First-principles data

[HSE06] hexagonal La₂O₃, F-Sr pair (F_O–Sr_La), charge +1, spin 1/2, on the O site with 6 La at a mean 2.73 Å, about C1 symmetry, nucleus: La with 7 O at 2.31 to 2.83 Å, 2.83 Å from the atom with the most spin (remark: a lower, rearranged state exists; the isotropic part lacks core polarization): isotropic hyperfine constant a_iso of ¹³⁹La = -20.6 MHz, anisotropic ¹³⁹La hyperfine coupling constant b (A∥ = a + 2b) = 4.28 MHz